Calculated properties

Within HSE, interstitial silver (Ag(i)) in α-quartz silicon dioxide (charge +2, spin 1/2, about C2 symmetry, nucleus: O with 2 Si at 1.69 Å and 1 Ag at 2.06 Å, 2.06 Å from the atom with the most spin, mean of 2 alike) is found to have an oxygen-17 hyperfine interaction tensor eigenvalue closest to zero of -18.6 MHz, a principal component of A(¹⁷O) with the second-largest magnitude of -18.8 MHz, a ¹⁷O HFC principal value A_ii (greatest in magnitude) of -87.8 MHz and a core-polarisation term of the isotropic ¹⁷O HFCC of 18.5 MHz.
Within HSE, a phosphorus dopant on an oxygen site (P(O)) in monoclinic hafnium dioxide (charge +2, spin 1/2, on the O site with 3 Hf at a mean 2.08 Å, about C1 symmetry, nucleus: O with 4 Hf at 2.12 to 2.28 Å, 2.77 Å from the atom with the most spin) (remark: this charge is never the stable one) is found to have an oxygen-17 hyperfine interaction tensor eigenvalue closest to zero of -12.1 MHz, a principal component of A(¹⁷O) with the second-largest magnitude of -12.2 MHz, a ¹⁷O HFC principal value A_ii (greatest in magnitude) of -29.1 MHz and a core-polarisation term of the isotropic ¹⁷O HFCC of 4.32 MHz.